DFT results

With revTPSS, we obtain for In<sub>2</sub>Ga<sub>3</sub>As<sub>3</sub>Sb<sub>2</sub> in Cm (remark: doubtful: it includes the strain energy of another functional's geometry) a formation energy per atom of -0.15 eV atom⁻¹.
With DFT (LDA), we obtain for HfZrSiGeO8 in I-4 (remark: doubtful: it includes the strain energy of another functional's geometry) a formation energy per atom of -3.27 eV atom⁻¹.
With DFT-PBEsol, we obtain for wurtzite aluminium nitride (remark: doubtful: it includes the strain energy of another functional's geometry) a formation energy per atom of -1.52 eV atom⁻¹. Experiment gives it a formation enthalpy of -318 kJ/mol (hexagonal, 298 K).
With r2SCAN+D3(BJ), we obtain for SnGeSi<sub>2</sub>O<sub>8</sub> in Immm (remark: doubtful: it includes the strain energy of another functional's geometry) a formation energy per atom of -2.36 eV atom⁻¹.
Calculations on Sn<sub>2</sub>PtS<sub>2</sub>Se<sub>4</sub> in Cm with PET-OMat-S+D3(BJ) (machine-learned potential) yield a formation energy per atom of -0.43 eV atom⁻¹.
With PET-OMat-S (machine-learned potential), we obtain for Ni<sub>3</sub>Zn<sub>2</sub>Pt in C2/m a formation energy per atom of -0.23 eV atom⁻¹.
With PBE+D3(BJ), we obtain for WMoTe4 in Pmn21 a formation energy per atom of -0.16 eV atom⁻¹.
Calculations on FeCoNi in I4mm with DFT-PBEsol yield a formation energy per atom of 0.01 eV atom⁻¹.
With MACE-MPA-0 (machine-learned potential), we obtain for Zr<sub>6</sub>CN<sub>5</sub> in Cmmm a formation energy per atom of -1.64 eV atom⁻¹.
With DFT-r2SCAN, we obtain for rutile MgF2 in P42/mnm a formation energy per atom of -3.88 eV atom⁻¹. Experiment gives it a formation enthalpy of -1124 kJ/mol (rutile).
Calculations on Ti<sub>2</sub>Rh<sub>5</sub>Cu<sub>2</sub>Al<sub>5</sub> in P4mm with optB88-vdW (remark: doubtful: it includes the strain energy of another functional's geometry) yield a formation energy per atom of -0.76 eV atom⁻¹.
Calculations on silicon dioxide (SiO<sub>2</sub>) in P6<sub>2</sub>22 with SevenNet-0+D3(BJ) (machine-learned potential) yield a formation energy per atom of -2.85 eV atom⁻¹. Experimentally, SiO2 (phase not stated) has a formation enthalpy of -911 kJ/mol.
Calculations on 3R-MoSSe in R3m with PET-OMat-S+D3(BJ) (machine-learned potential) yield a formation energy per atom of -0.84 eV atom⁻¹.
Calculations on FeMoPSb in Pm with DFT-r2SCAN (remark: doubtful: it includes the strain energy of another functional's geometry) yield a formation energy per atom of -0.07 eV atom⁻¹.
Calculations on TiMoN in I-4m2 with DFT (LDA) (remark: doubtful: it includes the strain energy of another functional's geometry) yield a formation energy per atom of -1.12 eV atom⁻¹.
Calculations on AgInAsCl in P3m1 with DFT-PBEsol yield a formation energy per atom of -0.29 eV atom⁻¹.